{"compound": "tin(IV) sulfide", "space_group": "#137", "method": "LDA", "bulk modulus B [GPa]": 37, "measured": "SnS2 (P-3m1): bulk modulus 27.9 GPa"}
{"compound": "Ni2PTe2", "space_group": "#194", "method": "rVV10", "bulk modulus B [GPa]": 44}